Computed values

Compound; Theory; Minimum bond length from adsorbed-species platinum to surface silicon [Å]; Minimum Pt(ads)-Pt(surf) bond distance [Å]; Minimum bond length from adsorbed-species carbon to surface silicon [Å]; Largest Pt-C bond length inside the adsorbate [Å]; C–O bond length in the adsorbate [Å]
Si-terminated PtSi(011) slab (axes b < a < c) carrying adsorbed Pt(CH2)(CH3)(CO)2; rev-vdW-DF2; 2.46; 3.04; 1.84; 2.26; 1.15